YPdPt (space group Cmcm) by DFT (r2SCAN) => ⟨V_Bader⟩(Y) 14.1 Å3, ⟨V_Bader⟩(Pd) 20.1 Å3, ⟨V_Bader⟩(Pt) 22.6 Å3
Y2Mo4O15 (space group P2_1/c) by DFT (r2SCAN) => ⟨V_Bader⟩(Y) 12.6 Å3, ⟨V_Bader⟩(Mo) 10.7 Å3, ⟨V_Bader⟩(O) 17.2 Å3